Crystal  Case  Theory  Remark  Doping-induced shift of the vacuum level at the positive polar face relative to that at the negative polar face [eV]
freestanding (111)-oriented ZrO2 thin film 6 cation layers thick, cut from the ferroelectric orthorhombic Pca2_1 phase  polar axis c, with 1 × (OH⁻ added on the positive face and H⁺ added on the negative face), doped with 1 La for Zr and 1 interstitial H per 46 Å² cell, dopants in the outermost cation layer at the polarization's positive face  PBEsol on r²SCAN+rVV10 geometries  not checked against measurements; sensitive to the arrangement of H  -0.61